First-principles data

With SevenNet-0 (machine-learned potential), we obtain for Sc2PdZn in Immm a volume of 18.6 Å³ per atom. Calculations on HfPtCu2 in P4/mmm with r2SCAN meta-GGA yield a wavenumber of the lowest-lying optical phonon at the Brillouin zone centre (negative if imaginary) of 82.78 cm⁻¹. With B3PW91, we obtain for LaMnSbO6 in P312 a calculated band gap of 4.32 eV. Calculations on Hf3S3Se2Te in Cm with rVV10 yield a bulk modulus of 33 GPa. With DFT (PBEsol), we obtain for CsRbK2Au2Sb2 in Pm (-1% biaxial strain in the (001) plane) an elastic strain energy of 0.305 meV atom⁻¹ and a mean in-plane stress (negative in compression) of -0.137 GPa. With r2SCAN0, we obtain for In2Al3P5 in I-4m2 a calculated smallest direct gap of 3.279 eV. With PET-OMat-S+D3(BJ) (machine-learned potential), we obtain for Ga3AlN2P2 in Cm (uniaxial [010] strain of +1.5%, laterally clamped) (remark: without LO-TO splitting) a highest-frequency Γ mode without LO–TO splitting of 561 cm⁻¹. With r2SCAN meta-GGA, we obtain for Hf5Ga2C3 in R-3m (at 8 GPa) a volume of 14.8 Å³ per atom. Calculations on Sr2MnZnO2Se2 in Cm with r2SCAN+rVV10 yield a highest spin magnetic moment among all atomic sites of 3.884 Bohr magnetons. With HISS, we obtain for AuAlSSe in Pm a calculated band gap of 0.84 eV. Calculations on Cu2CdSiSeTe3 in Cm (-3% strain applied along the [100] axis) with HSE06 hybrid DFT (remark: without LO-TO splitting) yield a highest-frequency Γ mode without LO–TO splitting of 392 cm⁻¹. Calculations on SrCaMgAsP in Cmc21 with r2SCAN meta-GGA (remark: doubtful: two programs disagree under PBEsol) yield a hole effective mass (harmonic mean over directions) of 0.400 mₑ.